Within r2SCAN+rVV10 with HSE06 band edges, CuZn(110) in contact with rock salt-type MgO(110) is found to have a ΦBn of 3.17 eV.

Within r2SCAN+rVV10 with HSE06 band edges, cubic ScS(100) on a cubic ScN(100) substrate (remark: this method failed a lab check: a barrier's change between two metals on one substrate) is found to have a ΦBn of -0.12 eV and a ΦBp of 1.04 eV.